Calculated properties

crystal & functional & Γ-point TO mode frequency [cm-1] & measured \\
\hline
B2 CsCl & BLYP & 60.5 & zone-centre TO phonon = 101 cm⁻¹ (single crystal, 298 K) \\
zinc-blende AlSb & vdW-DF2 & 286 & zone-centre TO phonon = 319 cm⁻¹ (zincblende) \\